At the PET-OMat-S (machine-learned potential) level, a (110)-oriented surface of PtHgSn (F4̄3m) (9.1 Å film) shows a surface energy per unit area of 0.61 J m-2. According to PET-OMAD-S (machine-learned potential), a (110)-oriented surface of zincblende aluminum arsenide (F4̄3m) (4.1 Å film) has a surface energy per unit area of 0.68 J m-2. According to DFT-LDA, the (110) surface of MnNiAl2 (P4/mmm) (4.0 Å film) (remark: doubtful: it includes the strain energy of another functional's geometry) has a surface energy per unit area of 2.18 J m-2. According to r²SCAN, a (101̄0)-oriented surface of NbTiN₂ (P3̄m1) (10.1 Å film) (remark: doubtful: it includes the strain energy of another functional's geometry) has a surface energy per unit area of 1.94 J m-2.